Compound	Symmetry	Case	Theory	Remark	Result
4H-SiC	P63mc	O on C's site next to Si on C's site, 4H polytype, charge +1, spin 1/2, on the hexagonal site of C and the quasi-cubic site of C, about Cs symmetry, nucleus: Si with 4 C at 1.88 to 1.89 Å, 2.94 Å from the atom with the most spin	HSE06	this charge is never the stable one	Voronoi atomic spin population ρ 0.026 electrons; s contribution to the site's PAW-sphere spin magnetisation 0.003 electrons; p-orbital spin population in the atom's PAW sphere 0.005 electrons; d-projected spin magnetization within the atom's PAW sphere 0.006 electrons
NbSi<sub>2</sub>	P6<sub>2</sub>22	Pd impurity, rich limits set by the pure elements or spontaneous vacancies, ignoring other compounds	r2SCAN	this method missed its lab check	activation energy for Si-vacancy-mediated diffusion at equilibrium under Nb-rich conditions, referenced to the most stable site 2.27 eV; Q (V_Si mechanism, equilibrium, Si-rich, from the most stable site) 3.68 eV